[r²SCAN] Cd1 Li2 S1 Se2 Si1 Te1 in Cm (remark: doubtful: it includes the strain energy of another functional's geometry): excess enthalpy over a mechanical mixture of Cm Li2CdSiSe3Te and Cm Li2CdSiS3Te = -2.551 meV per atom
[r²SCAN] WIrO4 in Cmmm, (010) surface, 10.0 Å film: average nearest-neighbor distance ⟨d_NN⟩ = 1.962 Å, height difference between the highest and lowest nuclei in the film = 9.117 Å, smallest interatomic separation = 1.921 Å
[HSE] As1 Bi2 La6 Te3 in P-1, Ge substitutional on Bi, 1 in 6: density of states N(E) averaged over approximately E_F ± 0.4 eV = 0.332 states/eV per atom
[LDA] P1 S4 Sc4 in I4/m (remark: doubtful: it includes the strain energy of another functional's geometry): formation energy from the elements = -2.01 eV atom⁻¹
[r²SCAN] Al1 Ga4 In3 N8 in P3m1, neutral In monovacancy (site 1 of 3), 48-atom cell: average outward movement of the atoms coordinating the defect site = 0.072 Å, max. displacement of host atoms = 0.119 Å
[optB88-vdW] Fe5Ir in P4/mmm, (101) surface, 10.7 Å film (remark: doubtful: it includes the strain energy of another functional's geometry): surface energy γ = 2.96 J/m²
[WC] As1 B2 Mo5 in I4/mcm (remark: doubtful: it includes the strain energy of another functional's geometry): formation energy from the elements = -0.32 eV atom⁻¹
[GGA-PBEsol] Cu5In in P-62m, (10-10) surface, 7.9 Å film: density of states N(E) averaged over approximately E_F ± 0.2 eV = 0.369 states/eV per atom